formula & case & method & remark & core-electron binding energy shift ΔCEBE of In 3d from the In mean in the defect-free film [eV] \\
\hline
amorphous InGaZnO4 & In atom (with a share of the trapped electrons; neighbours O at 2.06, 2.10, 2.20 and 2.35 Å; nearest metal Ga at 2.63 Å; 2.16 Å from the defect) at an O vacancy (charge 0; the missing O was bonded to 1 In and 2 Ga; nearest metals Ga at 1.9 Å, In at 2.2 Å, Ga at 3.0 Å, In at 3.0 Å and Zn at 3.5 Å) & r²SCAN ΔSCF & not checked against measurements; a learned potential made the glass; includes a lasting rearrangement of the glass & -0.40 \\
amorphous In2O3 & In atom (with a share of the trapped electrons; neighbours O at 2.14, 2.15, 2.17, 2.18 and 2.27 Å; nearest metal In at 3.12 Å; 2.39 Å from the defect) at an O vacancy (charge 0; the missing O was bonded to 3 In; nearest metals In at 1.9 Å, In at 2.4 Å, In at 3.1 Å, In at 3.7 Å and In at 3.8 Å) & HSE06 ΔSCF on r²SCAN geometries & not checked against measurements; a learned potential made the glass; the structure isn't a minimum in HSE06; it may ionize in a larger cell; includes a lasting rearrangement of the glass & -0.19 \\